Simulation summary

We ran HSE06 on an interstitial C atom in baddeleyite-type hafnium oxide (remark: a further charge may be stable; a lower state may be missing; this method missed its lab check) and found that its most positive stable charge state is 4 e and its lowest stable charge state q is 0.00 e.